- InAl3AsSb3 [Amm2]: PBEsol calculated electronic band gap 0.31 eV
- TaNbNi2 [P4/mmm]: HSE06 (remark: doubtful: it includes the strain energy of another functional's geometry) formation enthalpy -0.07 eV per atom